DFT results

| Compound | Case | Functional | Remark | Minimum energy thermochemically required for the reaction at 0 K [eV] |
|---|---|---|---|---|
| gas-phase dissociative electron attachment e⁻ + GeMeCl → GeCl + CH3⁻ | - | r²SCAN-D4//ωB97X-D3(BJ) | not checked against measurements | 2.65 |
| electron-induced fragmentation of gas-phase PbO into O⁺, a neutral lead atom and 2 outgoing electrons | - | CCSD(T)//ωB97X-D3(BJ) | not checked against measurements; a large triples correction; an atom's spin-orbit lowering may be too small | 17.70 |
| gas-phase ion-pair formation e⁻ + AlBr3(NHMe2) → AlBr3⁻ + HNMe2⁺ + e⁻ | - | CCSD(T)//ωB97X-D3(BJ) | not checked against measurements | 8.64 |
| gas-phase dissociative ionization e⁻ + SiMe(OEt) → Si(OEt)⁺ + CH3 + 2 e⁻ | - | PBE0-D3(BJ)//ωB97X-D3(BJ) | not checked against measurements | 9.28 |
| gas-phase dissociative ionization e⁻ + Si(OMe)3(OtBu) → Si(OMe)3⁺ + OtBu + 2 e⁻ | - | B2GP-PLYP-D3(BJ)//ωB97X-D3(BJ) | not checked against measurements | 11.42 |
| electron-induced loss of a singly charged oxygen cation from gas-phase SiOBr₂ leaving neutral SiBr₂ and 2 free electrons | - | ωB97M-V//ωB97X-D3(BJ) | not checked against measurements | 19.14 |
| gas-phase dissociative electron attachment e⁻ + Ru(tBu-dad) → Ru + tBu-dad⁻ | tBu-dad: 1,4-di-tert-butyl-1,4-diazabutadiene | r²SCAN-D4//ωB97X-D3(BJ) | not checked against measurements; a ground state's spin is unsure; an atom's spin-orbit lowering may be too small | 2.34 |
| e + CH₂=CHCN → CH₂CCN + H+ + 2e (dissociative ionization, gas phase) | parent molecule: acrylonitrile | CCSD(T)//ωB97X-D3(BJ) | - | 18.13 |